Calculated properties

Crystal; Symmetry; System; Theory; Result
Fe₄Li₈O₁₁; P1, No. 1; -; HSE06, on the structure from r2SCAN+U+rVV10, of the electrons alone, at long wavelengths; "optical birefringence 0.332; refractive index n 2.130"
Ga₃Ni₄Si(112̄0) slab; R3, No. 146; spin polarization neglected; r²SCAN; γ_surf 1.62 J/m^2